Simulation summary

- Dy3InS6 (space group Pnnm): r2SCAN (remark: 4f levels left out) gap slope with pressure -29.3 meV/GPa, calculated gap slope with log volume 2.56 eV, calculated least direct gap slope with log volume 2.56 eV, hydrostatic bulk modulus 87.5 GPa
- Ca2Pd6As (space group R-3m): r2SCAN bulk modulus 116 GPa
- SrInIO6 (space group P-31c): r²SCAN + spin-orbit coupling valence spin splitting 0.00 meV, valence spin splitting coefficient α 0.00 eV Å, conduction spin splitting 0.00 meV, conduction spin splitting coefficient α 0.00 eV Å
- MnGeSe3 (space group R-3): HSE06 calculated band gap 0.00 eV
- ZrVNi (space group Amm2): r2SCAN volume 15.2 Å³ per atom
- TaCu (space group Pmmn): r2SCAN states at the Fermi level per eV per atom of its element (Ta 5d) 0.65, states at the Fermi level per eV per atom of its element (Cu 3d) 0.089
- Sc3HfP4 (space group Cmmm): r2SCAN bulk modulus 114 GPa
- Na2CaUTe4 (space group P2/m): r²SCAN+rVV10 plasma frequency 1.21 eV, rms Fermi velocity 2.63 ×10⁵ m/s, resistivity times mean free path 108 ×10⁻¹⁶ Ω m², lowest plasma frequency 0.18 eV, highest plasma frequency 1.95 eV, resistivity times mean free path along best axis 48.9 ×10⁻¹⁶ Ω m²
- Dy4Si2O7S3 (space group I4_1/amd): r²SCAN shifted to the HSE06 gap (remark: 4f levels left out) onset of direct absorption at 1 per μm 3.96 eV, calculated onset above band gap 0.34 eV, onset of direct absorption at 10 per μm 4.44 eV, direct absorption at 589 nm 0.00 per μm, efficiency of an ideal solar cell 0.5 μm thick by direct absorption 0.1 %
- Ge4Te9 (space group Pca21): r²SCAN+rVV10 shear modulus 9.1 GPa, Young's modulus 22.5 GPa, Poisson ratio 0.23, density 5.13 g/cm³, hydrostatic bulk modulus 12.3 GPa, universal anisotropy index 1.4
- AcUPO2 (space group Cmcm): r2SCAN hole mass (along c) 0.18 m_e, hole mass (along a) 0.32 m_e, hole mass (along b) 15 m_e
- Sr9Bi3N2 (space group P-3m1): r²SCAN+rVV10 (remark: metallic, and in good metals electrons carry most of the heat) bulk over shear modulus 1.43, longitudinal sound speed 3.58 km/s, transverse sound speed 2.15 km/s, mean sound speed 2.38 km/s, Debye temperature 225 K, minimum lattice thermal conductivity 0.44 W/(m K)
- Ca2EuRuO6 (space group Pc): r2SCAN electrons per atom (filled shells, O 2p) 5.0, band centre from the valence band top (filled shells, O 2p) -2.55 eV
- trizinc diantimonide (space group P-42_1m): r2SCAN mean Bader basin volume (Zn) 16.8 Å³, mean Bader basin volume (Sb) 33.1 Å³
- MnAsS (space group Pmn2_1): r2SCAN mean Bader charge (Mn) 1.09 e, mean Bader charge (As) -0.20 e, mean Bader charge (S) -0.89 e
- KLiRuBr6 (space group P312): HSE06 calculated least direct gap 1.57 eV
- BaPa2F11 (space group Ibam): r2SCAN states at the Fermi level per eV per atom of its element (Ba 5d) 0.002, states at the Fermi level per eV per atom of its element (Pa 6d) 0.016, states at the Fermi level per eV per atom of its element (Pa 5f) 3.78, states at the Fermi level per eV per atom of its element (F 2p) 0.013
- IrCuAg (space group P4/nmm): r2SCAN calculated band gap with spin-orbit coupling 0.00 eV
- La4PtAg3 (space group P4/mmm): r2SCAN interband ε2 (3 eV) 7.3, interband ε2 (5 eV) 7.0
- InGa3N4 (space group Cm): r2SCAN gap slope with pressure 28.7 meV/GPa, calculated gap slope with log volume -5.09 eV, calculated least direct gap slope with log volume -5.09 eV, hydrostatic bulk modulus 178 GPa
- La6GaGe2 (space group Immm): r2SCAN nearest neighbours (Ge–Ge) 2.49 Å, nearest neighbours (La–Ge) 3.07 Å, nearest neighbours (La–Ga) 3.22 Å
- YCrSnO6 (space group Cc): r²SCAN+U elastic constant (C11) 275 GPa, elastic constant (C12) 134 GPa, elastic constant (C13) 97.7 GPa, elastic constant (C22) 292 GPa, elastic constant (C23) 104 GPa, elastic constant (C33) 171 GPa
- Ca4RhP (space group P4/mmm): r2SCAN absorption of a small sphere in water (400 to 700 nm) 18 μm²/μm³, absorption of a small sphere in water (700 to 1350 nm) 10 μm²/μm³
- LuPSe4 (space group P-1): r²SCAN+rVV10 electron mass (at 13° from [110]) 0.48 m_e, electron mass (at 20° from [1−10]) 0.57 m_e, electron mass (at 16° from the normal to the ab plane) 2.2 m_e
- V2Fe4Al3 (space group P-3m1): r²SCAN + spin-orbit coupling magnetic anisotropy constant 0.31 MJ/m³, magnetic anisotropy energy 0.054 meV per magnetic atom
- BaAg2GeS4 (space group I222): r2SCAN bulk modulus 42 GPa
- Sc4PtCu3 (space group P4/mmm): r2SCAN states at the Fermi level per eV per atom of its element (Sc 3d) 0.77, states at the Fermi level per eV per atom of its element (Pt 5d) 0.18, states at the Fermi level per eV per atom of its element (Cu 3d) 0.12
- Ac4N2Se2S (space group C2/m): r²SCAN+rVV10 electrons per atom (filled shells, Se 4p) 4.6, band centre from the valence band top (filled shells, Se 4p) -1.83 eV, electrons per atom (filled shells, S 3p) 4.4, band centre from the valence band top (filled shells, S 3p) -2.83 eV
- Mn2Te3 (space group C2/m): HSE06 calculated band gap 0.00 eV
- CeZnSbN (space group P4/nmm): r2SCAN electron mass (in the ab plane) 7.5 m_e, electron mass (along c) 5.1 m_e
- TlYMgCl6 (space group P-31c): r²SCAN+rVV10 energy above hull 34 meV/atom, cohesive energy 4.03 eV/atom, density 3.35 g/cm³, formation energy with spin-orbit coupling -2.185 eV/atom
- C16H20Br4CdN6O8 (space group P-1): r²SCAN+rVV10 mean electron mass 2.10 electron masses